{"compound": "Σ3 coincidence site lattice (CSL) boundary on the (112) plane of Cu", "method": "r²SCAN (relaxing)", "grain boundary energy [J m-2]": 0.673, "excess volume ΔV/A [Å]": 0.171, "area-specific resistance [fΩ m²]": 0.1092}